First-principles data

According to DFT-HSE06, the Zn–Zn complex (Zn(Ga)–Zn(Ga)) in IGZO (P2/m) (Ga and Zn ordered in rows, charge +1, spin 3/2, about Cs symmetry, nucleus: Ga with 5 O at 1.84 to 2.15 Å, 3.97 Å from the atom with the most spin, mean of 2 alike) (remark: the isotropic part lacks core polarization) has a ⁶⁹Ga isotropic hyperfine coupling of -22.8 MHz and a b(⁶⁹Ga) (axial hf term, A∥ = a + 2b) of 0.39 MHz.
At the DD-PBE0 on HSE06 geometries level, Ga on N's site in wurtzite GaN (P63mc) (charge +3, spin 1/2, about Cs symmetry, nucleus: Ga with 2 N at 2.13 Å and 3 Ga at 2.38 to 2.39 Å, part of the defect and with the most spin) (remark: this charge is never the stable one; the isotropic part lacks core polarization) shows a ⁶⁹Ga isotropic hyperfine coupling of 422 MHz and a b(⁶⁹Ga) (axial hf term, A∥ = a + 2b) of 123 MHz.
According to PBEsol on HSE06 geometries, a substitutional N impurity at the O site in β-gallium oxide (charge 0, spin 1/2, on the O site with 3 Ga at a mean 1.87 Å, about Cs symmetry, nucleus: Ga with 4 O at 1.83 to 1.86 Å, 3.39 Å from the atom with the most spin, mean of 2 alike) (remark: the isotropic part lacks core polarization) has a ⁶⁹Ga isotropic hyperfine coupling of -9.16 MHz and a b(⁶⁹Ga) (axial hf term, A∥ = a + 2b) of 0.46 MHz.